Calculated properties

| formula | symmetry | system | functional | maximum atom-resolved spin moment [μB] |
|---|---|---|---|---|
| trigonal CdMnPbF6 | #149 | lattice parameters set to PbMnZnF6 values | HSE | 4.622 |